Compound & System & Theory & Remark & Result \\
\hline
an extra O atom in amorphous TiSi & in one cell, at the highest saddle of the easiest endless path, with nearby atoms Si 1.69, Ti 2.00, Ti 2.06 Å away, without zero-point energy & r2SCAN meta-GGA & not checked against measurements; for H in metallic glasses such barriers are mostly above the measured ones; a learned potential made the glass & activation energy of permeation (per atom, from triplet O2 gas) -2.14 eV \\
gas-phase reaction TaF5 + H2O → TaF4(OH) + HF & - & transition-state theory on CCSD(T)//PBE0-D3(BJ) & not checked against measurements; the saddle lies below the separated products; the barrier from the reactants' complex may be much higher & log10 of the rate per molecule in s⁻¹ under 100 Pa of the co-reactant (200 °C) 2.3; log10 of the rate per molecule in s⁻¹ under 100 Pa of the co-reactant (300 °C) 2.4; log10 of the rate per molecule in s⁻¹ under 100 Pa of the co-reactant (400 °C) 2.5 \\